* tetragonal Rb2AuF in I4/mcm: r²SCAN+rVV10 crystal density 5.48 g/cm³, decomposition energy (negative if stable) 93 meV/atom, E_coh per atom 3.09 eV per atom
* ThSb in Pm-3m: DFT (r2SCAN) α_sol (flat surface) 51 %, −ε′/ε″ (800 nm) 0.00, optical reflectivity at a wavelength of 800 nm 45 %, T_vis (daylight, 10 nm thick film) 19 %